Calculated properties

- monoclinic HfO₂, complex formed by a zirconium substitutional on hafnium and a magnesium substitutional on hafnium (Zr_{Hf}–Mg_{Hf}), q = 0: r²SCAN (remark: such values missed their lab check) initial-state O 1s binding-energy shift from the perfect crystal (one atom 3.8 Å from the defect's centre, the higher in value of 2 sorts there) 0.03 eV, initial-state O 1s binding-energy shift from the perfect crystal (one atom 4.8 Å from the defect's centre) 0.21 eV